| formula | symmetry | method | result |
|---|---|---|---|
| YRhAl | P-62m | r2SCAN | states at the Fermi level per eV per atom of its element (Y 4d) 0.72; states at the Fermi level per eV per atom of its element (Rh 4d) 0.41; states at the Fermi level per eV per atom of its element (Al 3p) 0.59 |
| KIn3Cr2O14H6 | R-3m, No. 166 | r2SCAN | elastic constant (C11) 103 GPa; elastic constant (C12) 30.9 GPa; elastic constant (C13) 20.6 GPa; elastic constant (C33) 53.6 GPa; elastic constant (C44) 22.4 GPa; elastic constant (C14) -0.8 GPa |